[r2SCAN+SOC] NaCl-type gallium telluride, substitutional Zn on the Ga site, 1 of 27 replaced (remark: doubtful: it includes the strain energy of another functional's geometry): energy of substitution = -0.29 eV
[optPBE-vdW] LaZrSi (No. 129), substitutional Nb on the Zr site, 1 of 8 replaced (remark: doubtful: it includes the strain energy of another functional's geometry): energy of substitution = 0.22 eV
[LDA] Mg3BN3 (P4/mmm), Re substituting for Mg (4-fold site), 1 in 24 (remark: doubtful: it includes the strain energy of another functional's geometry): energy of substitution = 4.02 eV
[r2SCAN+rVV10] YTlSSe (No. 186), substitutional Te on the Se site, 1 of 8 replaced (remark: doubtful: it includes the strain energy of another functional's geometry): energy of substitution = 0.88 eV